formula; space group; case; method; remark; result
gaseous c-C3H6; -; name: cyclopropane; ωB97M-V without VV10//ωB97X-D3(BJ); -; "dipole moment 0.00 D; mean static electronic polarizability 5.42 Å³"
cubic Au; Fm-3m; freestanding 0.62 nm (100) film, 3-layer slab at 300 K, current in the [011] direction; DFT (r2SCAN); not checked against measurements; "ballistic conductance per width (Fermi level shifted by -0.2 eV) 7.35 G₀/nm; ballistic conductance per width (Fermi level shifted by -0.1 eV) 7.53 G₀/nm; ballistic conductance per width (Fermi level shifted by +0.1 eV) 7.77 G₀/nm; ballistic conductance per width (Fermi level shifted by +0.2 eV) 7.98 G₀/nm"
elementary step CH3NC(CH3)O* + * → CH3C(O)NCH2* + H* on Ru(10-15); -; -; optB88-vdW//rev-vdW-DF2; not checked against measurements; reaction energy (each species adsorbed separately) 0.04 eV
antipolar orthorhombic (Pbca) HfO2 with Gd on 3.12% of the cation sites and Ta on 3.12% of the cation sites; -; stress-free, one quasi-random Hf30GdTaO64 cell; DFT (r2SCAN); not checked against measurements; energy relative to the polar Pca21 phase -16.0 meV per formula unit
amorphous Si3N4, surface groups: 4.3 NH2/nm² + 4.3 NH/nm²; -; full inhibitor layer of benzoic acid (bound by PhCOOH + NH2* → C7H5O2* + NH3), surface cell area 1.16 nm², 4.3 molecules nm⁻²; r2SCAN+rVV10; "one patch of a glass that a learned potential made; the slab has a lower form"; "highest occupied level of the slab (relative to vacuum) -4.66 eV; lowest unoccupied level of the slab (relative to vacuum) -1.83 eV"
Si(100)-(2×1), with one H on each dimer atom; -; "etch step (*Ge)(*Si)(*SiH)SiH + HCl(g) → (*Si)(*SiH)SiHCl + *GeH (HCl breaking the Si-Ge back bond; Ge in place of one of the site's Si neighbours), 1.18 nm² cell"; transition-state theory on ωB97M-V//r2SCAN+rVV10 with a CCSD(T) cluster correction; "r2SCAN+rVV10 missed its lab check on barriers; a lower path may exist"; "log10 of the rate of crossing the barrier in s⁻¹ (from the gas at 1 Torr, per free site, 25 °C) -20.7; log10 of the rate of crossing the barrier in s⁻¹ (from the gas at 1 Torr, per free site, 250 °C) -10.5; log10 of the rate of crossing the barrier in s⁻¹ (from the gas at 1 Torr, per free site, 600 °C) -4.9; log10 of the rate constant of crossing the barrier in s⁻¹ (from the adsorbed state, 25 °C) -14.3; log10 of the rate constant of crossing the barrier in s⁻¹ (from the adsorbed state, 250 °C) -3.0"
free-standing (011) slab of polar orthorhombic (Pca21) Hf0.5Zr0.5O2 with 8 cation layers; -; [001] polar axis, Hf and Zr on alternating atomic planes, H2O adsorbed on both surfaces at 2 per 37 Å² each; r2SCAN on r2SCAN+rVV10 geometries; "the same calculation in r2SCAN+rVV10 missed its lab check; includes the effect of the field from its faces' net charge; it may have no barrier to the lower form; rough, as the bare film leaves this phase; only metastable"; energy change from the bare film (per H2O taken up, negative if favorable) -1.202 eV
a-InGaO (In:Ga = 2:1); -; "In atom (bonded to 7 O; 3.79 Å from the defect) at an O vacancy holding two H (charge 0; as two H on metals; the missing O was bonded to 4 In; nearest metals In at 2.1 Å, In at 2.2 Å, In at 2.6 Å, In at 2.6 Å and In at 3.5 Å)"; HSE06 on r2SCAN geometries; "such values missed their lab check, which had only other elements; a learned potential made the glass"; quadrupole coupling C_Q of ¹¹⁵In 246 MHz
a-InGaZnO4 (cooling rate 270 K/ps); -; "Ga atom (bonded to 4 O; 2.97 Å from the defect) at interstitial H (charge -1; as H on metal; nearest metals Ga at 1.6 Å, Ga at 2.3 Å, In at 2.5 Å, Ga at 3.0 Å and Ga at 3.2 Å)"; HSE06 on r2SCAN geometries; "such values missed their lab check; a learned potential made the glass; usually not the lowest form at this charge"; quadrupole coupling C_Q of ⁷¹Ga 12.3 MHz
reaction Rh(cyclo[CH2CHCHCHCHCH])(MeCp)* → Rh(MeCp)* + cyclo[CH2CHCHCHCHCH]* on Rh(211); -; -; harmonic transition-state theory on RPBE//rev-vdW-DF2; -; log10 of the backward rate constant in s⁻¹ (300 °C, per site at unit coverages) 5.0
Zn-Nb co-doped wurtzite GaN with 33.3% Zn and 16.7% Nb on the cation sites; -; 0 GPa, one Ga24Zn16Nb8N48 quasirandom supercell, lowest of the unconstrained ferroelectric switching paths found, 48 formula units; DFT-PBEsol; not checked against measurements; switching barrier 53.4 meV per formula unit
hydrogen-passivated Si0.5Ge0.5(100)-2×1 surface (one H on each dimer atom); -; "surface Ge atom (bonded to H and 2 Ge, and to Zn of the adsorbate; 0.2 Å above the adsorbate-free surface's top heavy atom) beside reacted ZnEt2 (split into C2H5Zn (on Ge) and C2H5 (on Si)), adsorbed at a surface density of 0.82 × 10¹⁴ per cm²"; PBEsol ΔSCF on r2SCAN+rVV10 geometries; "its lab check passed, but had no case like this; one random arrangement of the alloy; a 3p hole stands in for the 3d one; other products may be lower"; "core-level Ge 3d5/2 binding energy (from the vacuum level of the adsorbate-free surface, calibrated to one measured line) 33.66 eV; core-level Ge 3d5/2 binding-energy shift (relative to the substrate's own line) -0.02 eV"